Simulation summary

formula & symmetry & system & theory & remark & result \\
\hline
bixbyite In$_{2}$O$_{3}$ & - & substitutional nickel on the indium site, lowest-energy configuration for each charge state & HSE & the supercell may bias an open shell's anisotropy; not checked against measurements & strain derivative of the defect formation energy, dE_f/dε, for biaxial tension in the (001) plane, q = -1, E$_{F}$ at the VBM 52 meV/%; dE_f/dε for uniaxial stress ∥ [110] (ε > 0 in tension, q = -1, E$_{F}$ = E$_{VBM}$, min. over orientations) 14 meV/%; strain coefficient of the formation energy (tension positive) for uniaxial loading along [110] with free lateral relaxation, most positive over orientations, charge -1, Fermi level at E$_{V}$ 21 meV/% \\
β-Si3N4 & P63/m & C on Si's site next to O on N's site, in its lowest form at each charge & DD-r²SCAN & the supercell may bias an open shell's anisotropy; not checked against measurements & slope of the defect formation energy versus biaxial strain in the (001) plane (tensile positive) for charge state 0 19 meV/%; minimum ∂E$_{form}$/∂ε over orientations, uniaxial tension along [100] with lateral relaxation, charge state 0 -73 meV/%; maximum ∂E$_{form}$/∂ε over orientations, uniaxial tension along [100] with lateral relaxation, charge state 0 114 meV/% \\
hexagonal La$_{2}$O$_{3}$ & P$\bar{3}$m1 & substitutional carbon on the oxygen site, lowest-energy configuration for each charge state & DD-r²SCAN & the supercell may bias an open shell's anisotropy; not checked against measurements & strain derivative of the defect formation energy, dE_f/dε, for biaxial tension in the (001) plane, q = -1, E$_{F}$ at the VBM -54 meV/%; slope of defect formation energy vs. tensile strain, uniaxial stress along [100], charge -1, Fermi level at the valence band edge -10 meV/% \\
monoclinic HfO2 & P21/c & interstitial Ir, in its lowest form at each charge & HSE & the supercell may bias an open shell's anisotropy; not checked against measurements & strain derivative of the defect formation energy, dE_f/dε, for biaxial tension in the (001) plane, q = +2, E$_{F}$ at the VBM -165 meV/%; slope of defect formation energy vs. tensile strain, uniaxial stress along [100], charge +2, Fermi level at the valence band edge -43 meV/% \\
monoclinic Ga$_{2}$O$_{3}$ & - & substitutional rhodium on the gallium site, lowest-energy configuration for each charge state & DD-r²SCAN & the supercell may bias an open shell's anisotropy; not checked against measurements & strain derivative of the defect formation energy, dE_f/dε, for biaxial tension in the (001) plane, q = +1, E$_{F}$ at the VBM -15 meV/%; slope of defect formation energy vs. tensile strain, uniaxial stress along [100], charge +1, Fermi level at the valence band edge 10 meV/% \\
InGaZnO$_{4}$ & P2/m & complex formed by substitutional nitrogen on the oxygen site and substitutional lithium on the zinc site, cation-ordered cell, minimum-energy defect configuration for every charge state & HSE & the supercell may bias an open shell's anisotropy; not checked against measurements & strain derivative of the defect formation energy, dE_f/dε, for biaxial tension in the (001) plane, q = -1, E$_{F}$ at the VBM -53 meV/%; slope of defect formation energy vs. tensile strain, uniaxial stress along [100], charge -1, Fermi level at the valence band edge -8 meV/% \\
baddeleyite (ZrO$_{2}$) & - & substitutional rhenium on the zirconium site, lowest-energy configuration for each charge state & HSE & the supercell may bias an open shell's anisotropy; not checked against measurements & strain derivative of the defect formation energy, dE_f/dε, for biaxial tension in the (001) plane, q = +1, E$_{F}$ at the VBM 120 meV/%; slope of defect formation energy vs. tensile strain, uniaxial stress along [100], charge +1, Fermi level at the valence band edge 55 meV/% \\
HfZrO$_{4}$ & Pc & complex formed by substitutional nitrogen on the oxygen site and substitutional fluorine on the oxygen site, chemically ordered alloy, most stable configuration at every charge state & r²SCAN & the supercell may bias an open shell's anisotropy; not checked against measurements & strain derivative of the defect formation energy, dE_f/dε, for biaxial tension in the (001) plane, q = -1, E$_{F}$ at the VBM -35 meV/%; slope of defect formation energy vs. tensile strain, uniaxial stress along [100], charge -1, Fermi level at the valence band edge 27 meV/% \\
sinoite (Si$_{2}$N$_{2}$O) & - & substitutional nickel on the silicon site, lowest-energy configuration for each charge state & r²SCAN & the supercell may bias an open shell's anisotropy; not checked against measurements & strain derivative of the defect formation energy, dE_f/dε, for biaxial tension in the (001) plane, q = -2, E$_{F}$ at the VBM -229 meV/%; slope of defect formation energy vs. tensile strain, uniaxial stress along [100], charge -2, Fermi level at the valence band edge -129 meV/% \\
MgO & - & substitutional cadmium on the magnesium site, lowest-energy configuration for each charge state & DD-r²SCAN & the supercell may bias an open shell's anisotropy; not checked against measurements & lowest (most negative or least positive) strain derivative of the formation energy among defect orientations, (001) biaxial tension, charge state +1, Fermi level at the valence band maximum -153 meV/%; largest (most positive) strain derivative of the formation energy among defect orientations, (001) biaxial tension, charge state +1, Fermi level at the valence band maximum -77 meV/%; dE_f/dε for uniaxial stress ∥ [110] (ε > 0 in tension, q = +1, E$_{F}$ = E$_{VBM}$, min. over orientations) -72 meV/%; strain coefficient of the formation energy (tension positive) for uniaxial loading along [110] with free lateral relaxation, most positive over orientations, charge +1, Fermi level at E$_{V}$ -36 meV/% \\
anatase TiO$_{2}$ & I4$_{1}$/amd & substitutional chromium on the titanium site, lowest-energy configuration for each charge state & r²SCAN & the supercell may bias an open shell's anisotropy; not checked against measurements & slope of the defect formation energy versus biaxial strain in the (001) plane (tensile positive) for charge state 0 0 meV/%; minimum ∂E$_{form}$/∂ε over orientations, uniaxial tension along [100] with lateral relaxation, charge state 0 -34 meV/%; maximum ∂E$_{form}$/∂ε over orientations, uniaxial tension along [100] with lateral relaxation, charge state 0 34 meV/% \\
α-Al2O3 & R-3c & Mn on Al's site, in its lowest form at each charge & r²SCAN & the supercell may bias an open shell's anisotropy; not checked against measurements & strain derivative of the defect formation energy, dE_f/dε, for biaxial tension in the (001) plane, q = +1, E$_{F}$ at the VBM 46 meV/%; slope of defect formation energy vs. tensile strain, uniaxial stress along [100], charge +1, Fermi level at the valence band edge 16 meV/% \\
alpha-quartz SiO$_{2}$ & - & complex formed by a copper interstitial and substitutional carbon on the silicon site, lowest-energy configuration for each charge state & HSEsol & the supercell may bias an open shell's anisotropy; not checked against measurements & slope of the defect formation energy versus biaxial strain in the (001) plane (tensile positive) for charge state 0 -181 meV/%; minimum ∂E$_{form}$/∂ε over orientations, uniaxial tension along [100] with lateral relaxation, charge state 0 -95 meV/%; maximum ∂E$_{form}$/∂ε over orientations, uniaxial tension along [100] with lateral relaxation, charge state 0 -51 meV/% \\
HfSiO$_{4}$ & I4$_{1}$/amd & substitutional manganese on the hafnium site, lowest-energy configuration for each charge state & r²SCAN & the supercell may bias an open shell's anisotropy; not checked against measurements & strain derivative of the defect formation energy, dE_f/dε, for biaxial tension in the (001) plane, q = -2, E$_{F}$ at the VBM -66 meV/%; slope of defect formation energy vs. tensile strain, uniaxial stress along [100], charge -2, Fermi level at the valence band edge -31 meV/% \\